Computed values

clean (0001) surface of ruthenium in comparison with amorphous SiO2 bearing 4.1 OH per square nanometer, initial uptake of MoCl5 after the inhibitor acetylacetone (enol) (100 Pa; a full layer wherever it stays), precursor pressure of 10 Pa by transition-state theory on r2SCAN+rVV10 (no better than guessing on published processes) (remark: this method missed its lab check on sticking probabilities; first steps on ideal surfaces, not a film's selectivity; one patch of a glass that a learned potential made; the slab has a lower form; this approach missed its lab check on selectivity; uptake on Ru(0001) is rough; uptake on SiO2 may be too low) → log10 uptake rate on Ru(0001) minus log10 uptake rate on SiO2 at 250 °C 1.0, log10 uptake rate on Ru(0001) minus log10 uptake rate on SiO2 at 400 °C 1.8, log10 uptake rate on Ru(0001) minus log10 uptake rate on SiO2 at 550 °C 2.2